Calculated properties

1. oxygen vacancy in amorphous indium–gallium–zinc oxide (In:Ga:Zn atomic ratio 4:2:3), mean over sites: HSE06 (relaxed in HSE06) (remark: a learned potential made the glass; not checked against measurements; the RPA puts such levels lower in energy; leaves out sites that trap nothing, so probably too deep for the whole film; some of its traps are shallow in r2SCAN, and may ionise in a larger cell) transition level below conduction band (+2/0) -0.18 eV, transition level below conduction band (+2/0, after any downhill hop at each charge) -0.36 eV
2. oxygen vacancy in amorphous indium–gallium–zinc oxide (In:Ga:Zn atomic ratio 1:1:4), mean over 6 sites with 1 In + 3 Zn around the O site: HSE06 hybrid DFT (remark: a learned potential made the glass; not checked against measurements) lowest single-hop barrier (charge +2, the vacancy moves) 0.44 eV
3. atomic O on NH2/NH-covered β-Si3N4(10-10) (4.5 and 4.5 per square nanometre, respectively), coverage 0.76 per nm²: r2SCAN+rVV10 (remark: at best metastable, as a reacted form is lower in r2SCAN+rVV10; a bond of the surface opens) shortest bond from adsorbate O to surface Si 1.68 Å, shortest bond from adsorbate O to surface N 1.49 Å
4. CHNH2* → CNH2* + H* on the Mo/N-terminated β-Mo2N(001) surface: rev-vdW-DF2 C-H distance in the transition state (breaking bond) 1.42 Å, magnitude of the transition state's imaginary frequency (rigid slab) 660 cm-1, net Bader charge on the adsorbate in the transition state -0.84 e, zero-point correction to the forward barrier -0.13 eV